Computed values

α-cristobalite SiO₂(101) surface with 4.9 single silanol groups per nm², band of the bend of OH bonded to Si (mixed with the Si-O stretch of OH bonded to Si; motion of the slab's own bonds; the lower in wavenumber of 2 such; 2 modes per cell) at the reacting site before the step Zn-O-H* + HfCl4 → Zn-O-HfCl3* + HCl (earlier: ZnMe2 binds at O-H and loses Me as CH4, then H2O replaces the grafted group's Me with OH, releasing CH4), 1.6 nm² supercell / r²SCAN+rVV10 (remark: such values missed their lab check in r2SCAN+rVV10) / harmonic vibrational frequency of the band's lowest mode 980 cm^-1 / highest harmonic frequency in the band 996 cm^-1 / ω_harm for an E-field along the surface normal 981 cm^-1 / harmonic frequency ω as probed by a surface-parallel IR field 989 cm^-1
a-InGaZnO₄ with 6.9 surface OH sites per nm², band of the umbrella of CH3 bonded to Sn (2 modes per cell) at the reacting site after the step O-SnMe3* + H2O → O-SnMe2(OH)* + CH4 (earlier: SnMe4 binds at O-H and loses Me as CH4), 1.2 nm² supercell / r²SCAN+rVV10 (remark: such values missed their lab check in r2SCAN+rVV10; one small patch, and a learned potential made the glass; the product may have lower forms) / harmonic vibrational frequency of the band's lowest mode 1197 cm^-1 / highest harmonic frequency in the band 1202 cm^-1
clean (2 × 1) Si(001) surface, band of the bend of SiH bonded to Ge and two Si (2 modes per cell) at the reacting site after the step SiHCl3(g) → SiCl3* + H* (at the two atoms of one dimer (bare Si and bare Ge)), 2.4 nm² supercell / r²SCAN+rVV10 (remark: the product may have lower forms) / harmonic vibrational frequency of the band's lowest mode 601 cm^-1 / highest harmonic frequency in the band 622 cm^-1
β-Si₃N₄(0001) surface terminated with 6.0 NH₂ and 6.0 NH per nm², band of the rock of NH2 bonded to Si (mixed with the motion of the slab's own bonds; Si-N stretch of NH2 bonded to Si; the higher in wavenumber of 2 such; 5 modes per cell) at the reacting site before the step N-MoF5* + N2H4 → N-MoF4(NHNH2)* + HF (earlier: MoF6 binds at N-H and loses F as HF; one surface proton had also moved), 1.5 nm² supercell / r²SCAN+rVV10 (remark: such values missed their lab check in r2SCAN+rVV10) / harmonic vibrational frequency of the band's lowest mode 848 cm^-1 / highest harmonic frequency in the band 913 cm^-1 / ω_harm for an E-field along the surface normal 897 cm^-1 / harmonic frequency ω as probed by a surface-parallel IR field 868 cm^-1
Cl/Ge(111) at 1 ML coverage (one Cl atop each surface Ge), band of the Ge-Cl stretch of Cl bonded to Ge (9 modes per cell), 1.2 nm² supercell / r²SCAN+rVV10 / harmonic vibrational frequency of the band's lowest mode 401 cm^-1 / highest harmonic frequency in the band 435 cm^-1
pristine Ru(0001), band of the antisymmetric deformation of CH3 bonded to N (the lower in wavenumber of 2 such; 2 modes per cell) at the reacting site after the step SiMe3* → SiMe2* + Me* (earlier: SiMe3(NMe2) dissociates at its bond to NMe2), 1.0 nm² supercell / r²SCAN+rVV10 (remark: such values missed their lab check in r2SCAN+rVV10; the product may have lower forms) / harmonic vibrational frequency of the band's lowest mode 1365 cm^-1 / highest harmonic frequency in the band 1397 cm^-1